formula, space group, case, functional, remark, result
IrMn5, "P-62m, #189", "nickel on the manganese site (next to 2 Ir and 10 Mn), substituted fraction x = 1/30", r²SCAN, -, density of states within about 0.4 eV of the Fermi level 1.166 states/eV per atom
AgW6, "C2/m, #12", "(001) face, 10.5 Å thick film", r²SCAN, -, density of states within about 0.2 eV of the Fermi level 0.828 states/eV per atom
CuHf6Te2, -, "slab cut parallel to the (10-10) plane, thickness ≈ 13 Å, indices referred to the ordered cell, Ti substituted for the outermost Hf", HISS, -, net moment 0.28 μB per atom
MoZr2Si6, "C222, #21", "(001) face, 13.4 Å thick film", r²SCAN, -, surface energy 1.68 J/m²
Zn3Ni2Ti2, "R-3m, #166", "manganese on the nickel site, substituted fraction x = 1/8", r²SCAN, -, substitution energy 1.57 eV
WNiP2, "P63/mmc, #194", "(10-10) face, 8.6 Å thick film", PBEsol, -, surface energy 2.00 J/m²
Al3Ga2As4Sb, "Imm2, #44", "(010) face, 6.1 Å thick film", HSE06, -, electron affinity 4.76 eV
Zn2SeTe, "I-42m, #121", -, r²SCAN, -, hole mass (harmonic mean over directions) 0.255 m_e
Au2SbF8, C2/m, -, rev-vdW-DF2, -, lattice constant a 10.01 Å; lattice constant b 5.439 Å; lattice constant c 6.253 Å; density 6.512 g/cm³; mean distance to the nearest neighbour 1.930 Å; β of the conventional cell 90.67 °
CdZn2S2Se, P63mc, "neutral S vacancy (next to 4 Zn), 48-atom cell, from the pure elements", PBEsol, -, defect formation energy 3.59 eV
Ni8Co4Fe, "C2/m, #12", -, r²SCAN, -, volume 10.7 Å³ per atom
double perovskite strontium aluminum tantalate, "Fm-3m, #225", -, r2SCAN0, -, calculated widest gap near the Fermi level 6.334 eV; calculated gap between filled and empty levels 6.334 eV
BaTeI, "Immm, #71", "(010) face, 9.7 Å thick film", HSE06, -, calculated band gap 2.00 eV
Nb4HfN5, "I4/m, #87", "(100) face, 14.1 Å thick film", HSE06, doubtful: it includes the strain energy of another functional's geometry, surface energy 1.81 J/m²
δ-Al3Ni2, P-3m1, "Bi substituting for Al (6-fold site), 1 in 18", r²SCAN, -, substitution energy 2.80 eV
Co3Ti, "R-3m, #166", "(0001) face, 12.3 Å thick film", PBEsol, doubtful, work function 4.86 eV
WSc7Si16, "P-1, #2", two solute atoms near each other, HSE06, doubtful: it includes the strain energy of another functional's geometry, interaction energy of the pair (negative for attraction) -0.054 eV
Ta2WMoS8, P3m1, "V substituting for Ta (site 1 of 2), 1 in 6", r2SCAN+rVV10, -, largest spin moment on one atom 1.470 μB
Ni2InBi, P-6m2, "Sn substituting for Bi (site 1 of 2), 1 in 9", PBEsol, -, substitution energy -0.69 eV
Nb2TaC2, "R-3m, #166", "(11-20) face, 6.3 Å thick film", HSEsol+SOC, -, calculated band gap 0.00 eV
WTiSi4, "C2/m, #12", "(100) face, 13.6 Å thick film", PBEsol, -, work function 4.58 eV
Al5GaP3As3, "Pm, #6", "neutral missing arsenic atom (site 1 of 3), pure-element reservoirs, 24-atom supercell", LDA, doubtful: it includes the strain energy of another functional's geometry, defect formation energy 3.93 eV
CrPdO4, "I41md, #109", "(110) face, 4.5 Å thick film", r²SCAN, -, mean distance to the nearest neighbour 1.731 Å; distance between the film's outermost nuclei 4.247 Å; shortest distance between two atoms 1.655 Å
Li2ZnGeO4, Pmn21, -, LDA, -, calculated smallest direct gap 3.167 eV